compound  space group  method  result
CoO6PtY2  P21/c  r2SCAN+U  formation enthalpy -2.50 eV atom⁻¹
HfS2Sn  R-3m  DFT-r2SCAN  electron occupation of the 5d subshell per hafnium atom 2.9; electron occupation of the 5s subshell per tin atom 1.8; occupied Sn 5s band centre relative to EF -6.53 eV; electron occupation of the 5p subshell per tin atom 2.0; occupied Sn 5p band centre relative to EF -3.00 eV; electron occupation of the 3p subshell per sulfur atom 4.6
C4Co3O12Pb  R32  r2SCAN+U  net magnetization 0.15 Bohr magnetons per atom
AgAsRu  P4/nmm  DFT-r2SCAN  real permittivity ε′ at 633 nm 15; Im(ε) at 633 nm 31
Al2BiCa8  Immm  DFT-r2SCAN  g(EF) 0.53 per eV per atom
Hf3IrN  Cmcm  DFT-r2SCAN  unscreened plasma frequency 2.87 eV; root mean square (RMS) electron velocity on the Fermi surface 3.69 ×10⁵ m/s; ρλ 23.3 ×10⁻¹⁶ Ω m²; minimum plasma energy ħω_p 2.21 eV; largest principal value of ωp 3.21 eV; product of resistivity and electron mean free path along the most favourable axis 18.6 ×10⁻¹⁶ Ω m²
Au2ZnZr3  P4/mmm  DFT-r2SCAN  net magnetization 0.00 Bohr magnetons per atom
HfNbSi  P4/nmm  DFT-r2SCAN  real permittivity ε′ at 633 nm 1.4; Im(ε) at 633 nm 21
C14H10N2Se  C2/c  r2SCAN + SOC  spin splitting ΔEVB 0.00 meV; valence-band spin-splitting coefficient α 0.00 eV Å; SOC-induced conduction-band spin splitting 0.00 meV; linear spin-splitting coefficient of the conduction band 0.00 eV Å
Ni2PtRh9  P4/mmm  DFT-r2SCAN  maximum local spin magnetic moment μ_spin within a sphere 1.04 μB
Au4Ga2Sc3  C2/m  DFT-r2SCAN  bandwidth of hyperbolic dispersion 0.00 eV; average interband dielectric loss factor ε″ over the 800–2500 nm band 33
FeIr2  I4/mmm  DFT-r2SCAN  NN Fe–Ir separation 2.62 Å